Calculated properties

* MgBeSi2As4 [I-4], -1% biaxial strain in the (001) plane: mBEEF calculated E$_g$ (direct) 1.693 eV